DFT results

Compound	Symmetry	System	Theory	Remark	Result
Pt/a-HfO2/Pt junction with (111)-oriented electrodes	-	Pt atom (bonded to 1 O at 2.10 Å and 8 Pt at 2.70 to 2.98 Å; in the electrode's outer plane) in a stack	PBEsol ΔSCF on r²SCAN geometries	atoms' shifts narrowly missed their lab check; one small model of the interface; the stack has a lower, rebuilt form	XPS binding-energy shift of Pt 4f referenced to the average line in the electrode's interior 0.12 eV; initial-state (IS) term of the Pt 4f core-level shift (CLS) with the mean line inside the electrode set to zero 0.00 eV; total minus initial-state Pt 4f core-level shift, both referenced to the mean line inside the electrode 0.12 eV
Pt/a-ZrO2/Pt junction with (111)-oriented electrodes	-	Pt atom (bonded to 9 Pt at 2.73 to 2.83 Å; in the electrode's outer plane) in a stack	LAK ΔSCF on r²SCAN geometries	atoms' shifts narrowly missed their lab check; one small model of the interface	XPS binding-energy shift of Pt 4f referenced to the average line in the electrode's interior -0.15 eV
Pt/a-Al2O3/Pt junction with (111)-oriented electrodes	-	Pt atom (bonded to 12 Pt at 2.71 to 2.83 Å; 4.5 Å into the electrode from the electrode's outer plane) in a stack	LAK ΔSCF on r²SCAN geometries	atoms' shifts narrowly missed their lab check; one small model of the interface	XPS binding-energy shift of Pt 4f referenced to the average line in the electrode's interior 0.01 eV
alpha-Al2O3	R-3c, No. 167	Pt_{Al} defect, charge -3, atom: Pt with 3 O at 1.96 to 2.37 Å and 1 Al at 2.42 Å, part of the defect	PBEsol ΔSCF on r²SCAN geometries	such values missed their lab check, which had only other elements	Pt 4f core-level shift with respect to Pt_Al in the +1 charge state -7.41 eV